{"compound": "HgCdTe2", "space_group": "P3m1, trigonal", "system": "Cd-site In", "method": "DD-RSH-CAM", "charge-state transition level (0/+) referenced to the VBM [eV]": 0.87, "charge-state transition level (0/+) under the CBM [eV]": 0.00}
{"compound": "Cd3BeTe4", "space_group": "I-42m, tetragonal", "system": "Te self-interstitial, growth conditions most conducive to defect formation", "method": "r2SCAN+rVV10 with HSE06 band edges", "formation energy at the VBM for charge state +2 [eV]": 1.75, "formation energy at the VBM for charge state +1 [eV]": 1.48, "formation energy at the VBM for charge state 0 [eV]": 1.80, "formation energy at the VBM for charge state -1 [eV]": 4.23, "formation energy at the VBM for charge state -2 [eV]": 6.17}
{"compound": "zircon-type HfSiO4", "system": "(110) face, outermost layer 2 O, subsurface HfSi", "method": "r²SCAN", "surface relaxation Δz of the outer O atoms (relative to the slab center, outward positive) [angstrom]": 0.07}
{"compound": "NbSe3", "space_group": "P21/m", "method": "r2SCAN+rVV10", "calculated Eg (1L) [eV]": 0.00}
{"compound": "Ni2Pd5", "space_group": "I4/mmm, tetragonal", "system": "(101) face, outermost layer a half-occupied layer of Pd, subsurface Pd and Ni", "method": "r²SCAN", "surface relaxation Δz of the outer Pd atoms (relative to the slab center, outward positive) [angstrom]": -0.07}
{"compound": "ZnGa4As4S", "space_group": "R3m, rhombohedral", "system": "(11-20) face, outermost layer ZnGa4As4S, subsurface ZnGa4As4S", "method": "r²SCAN", "surface energy per unit area [J/m²]": 0.67}
{"compound": "Mg3N2", "space_group": "R-3c, rhombohedral", "system": "(10-11) face, outermost layer Mg, subsurface N, Mg and N, from the bulk band edges", "method": "r²SCAN", "electron affinity [eV]": 2.25}
{"compound": "SrCrO4", "space_group": "P2_1/c, monoclinic", "system": "(011) face, outermost layer O, subsurface O and Sr, from the bulk band edges", "method": "HSE", "ionization energy [eV]": 8.29}